Calculated properties

monoclinic WTa2C3 (space group P21/m); PBEsol; lattice parameter a 4.402 angstrom; b-axis lattice constant 4.401 angstrom; c-axis lattice parameter 6.981 angstrom